Simulation summary

Crystal & Symmetry & Case & Theory & Remark & Result \\
\hline
zirconium carbide (Zr2C) & P-3m1 & (0001) face & r2SCAN & - & work function φ 3.7 eV \\
magnesium mercury selenide (Mg2HgSe3) & Cc & - & r²SCAN+rVV10 & - & formation energy from the elements -1.0 eV/atom \\
thorium nitride (Th4N3) & I4/mmm & neutral N vacancy (V_N), μ_N at the N-rich limit & r2SCAN & - & defect formation enthalpy ΔHf 3.7 eV \\
RuZn4 & I4/m & (231) surface & r2SCAN & - & work function φ 4.4 eV \\
La-Ni-Zn compound LaNi3Zn2 & P6/mmm & (10-10) face & r2SCAN & on the LaNi side of (10−10), next to La and Ni & r2SCAN dissociative adsorption energy of H2S (adjacent fragments) -3.61 eV \\
La2Si3O9 & P6_3/m & - & HSE06 & - & average volume per atom 15 Å^3/atom \\
sodium nickel oxide (NaNi2O4) & P2/m & - & r2SCAN & - & rigidity modulus 55 GPa; tensile modulus 140 GPa \\
praseodymium silicide (PrSi) & Pnma & (110) face & r2SCAN & - & surface energy γ 1.1 J/m2 \\